crystal; symmetry; case; theory; remark; result
MoPbO2; P3m1; -; MS-B86bl; -; "D(E) averaged from about 0.2 eV below to about 0.2 eV above EF 0.445 states/eV per atom; ⟨vF⟩ 5.184 10⁵ m/s"
tetragonal LuCu₂GeP; I4mm; -; hybrid DFT (HSE06); -; D(E) averaged from about 0.2 eV below to about 0.2 eV above EF 0.394 states/eV per atom
Pt3Al; Pm-3m; -; LAK; -; "D(E) averaged from about 0.2 eV below to about 0.2 eV above EF 0.683 states/eV per atom; ⟨vF⟩ 3.892 10⁵ m/s"
TaTi2C; Cmmm; -; DFT (r2SCAN); -; "D(E) averaged from about 0.2 eV below to about 0.2 eV above EF 0.692 states/eV per atom; ⟨vF⟩ 2.714 10⁵ m/s"
cubic RhSi₂; Fm3̄m; at the lattice parameters of RhGe₂; DFT (PBEsol); -; "D(E) averaged from about 0.2 eV below to about 0.2 eV above EF 0.374 states/eV per atom; ⟨vF⟩ 7.523 10⁵ m/s; GH 23.39 GPa; Young's modulus E in the Hill approximation 64.82 GPa; single-crystal elastic constant C11 113.2 GPa; single-crystal elastic constant C12 84.81 GPa"
trigonal NdAlSi₂; P3̄m1; biaxially strained by +1.6% in the (0001) plane; BLYP+U+SOC; -; "D(E) averaged from about 0.2 eV below to about 0.2 eV above EF 0.322 states/eV per atom; largest single-site spin moment (m_max) 2.841 Bohr magnetons; largest orbital moment magnitude on any atom 1.196 Bohr magnetons"
hexagonal PtAg₄In; P6̄m2; -; DFT (PBEsol); -; D(E) averaged from about 0.2 eV below to about 0.2 eV above EF 0.350 states/eV per atom
tetragonal VCr₂CoRh₄; I4/mmm; under 1.5 GPa pressure; DFT (r2SCAN); doubtful; "D(E) averaged from about 0.2 eV below to about 0.2 eV above EF 1.043 states/eV per atom; spin polarisation near the Fermi level 3.59 %; largest single-site spin moment (m_max) 2.627 Bohr magnetons"
tetragonal Ru₂NiAl₃; P4/mmm; -; DFT (PBEsol); -; D(E) averaged from about 0.2 eV below to about 0.2 eV above EF 0.567 states/eV per atom
In2AgP; Cmcm; -; DFT-LDA; -; D(E) averaged from about 0.2 eV below to about 0.2 eV above EF 0.421 states/eV per atom
Co2Au3In2Bi; Pmm2; -; MS-PBEl; -; "D(E) averaged from about 0.2 eV below to about 0.2 eV above EF 0.413 states/eV per atom; spin polarisation near the Fermi level -25.41 %; largest single-site spin moment (m_max) 1.649 Bohr magnetons"
orthorhombic Sc₄S₃; Cmmm; +3.38% shear deformation between [010] and [100]; OFR2; -; D(E) averaged from about 0.2 eV below to about 0.2 eV above EF 0.515 states/eV per atom
tetragonal BaPtPb₃; I4mm; -; DFT-LDA; doubtful; D(E) averaged from about 0.2 eV below to about 0.2 eV above EF 0.346 states/eV per atom
PuNi5; P6/mmm; +0.5% biaxial strain in the (0001) plane; mBEEF; -; "D(E) averaged from about 0.2 eV below to about 0.2 eV above EF 1.890 states/eV per atom; spin polarisation near the Fermi level 46.80 %; largest single-site spin moment (m_max) 4.939 Bohr magnetons"
HfW3C2N2; C2/m; -; HISS; -; D(E) averaged from about 0.2 eV below to about 0.2 eV above EF 0.086 states/eV per atom
monoclinic Zr₂W₂N₃; C2/m; -1.6% axial strain in the [100] direction; r2SCAN+SOC; -; D(E) averaged from about 0.2 eV below to about 0.2 eV above EF 0.249 states/eV per atom
MoPt3; P63/mmc; on the lattice of MoNi3; DFT (r2SCAN); -; D(E) averaged from about 0.2 eV below to about 0.2 eV above EF 0.585 states/eV per atom
orthorhombic CdHg₂ZnO₄; Cmmm; -; DFT (PBEsol); -; D(E) averaged from about 0.2 eV below to about 0.2 eV above EF 0.169 states/eV per atom
orthorhombic SbSe; Imm2; biaxially strained by -4.5% in the (010) plane; DFT-LDA; -; D(E) averaged from about 0.2 eV below to about 0.2 eV above EF 0.117 states/eV per atom
tetragonal MgInSnSb; P4mm; at the lattice parameters of MgInSnBi; BLYP; doubtful; D(E) averaged from about 0.2 eV below to about 0.2 eV above EF 0.395 states/eV per atom
LaY3Ag2; P4/mmm; +3.6% uniaxial strain along [110]; hybrid DFT (HSE06); -; "D(E) averaged from about 0.2 eV below to about 0.2 eV above EF 0.915 states/eV per atom; energy relative to the unstrained structure 6.488 meV atom⁻¹; σ (uniaxial, tension positive) 2.171 GPa"
rutile VO₂; P4₂/mnm; -0.75% axial strain in the [110] direction; MN15-L; -; "D(E) averaged from about 0.2 eV below to about 0.2 eV above EF 0.417 states/eV per atom; spin polarisation near the Fermi level 100 %; largest single-site spin moment (m_max) 1.261 Bohr magnetons"
ScTaP2; P4/mmm; -; DFT-LDA; -; "D(E) averaged from about 0.2 eV below to about 0.2 eV above EF 0.497 states/eV per atom; ⟨vF⟩ 6.680 10⁵ m/s"
Ta2NbGa2; P4/mbm; -; BLYP; -; D(E) averaged from about 0.2 eV below to about 0.2 eV above EF 0.361 states/eV per atom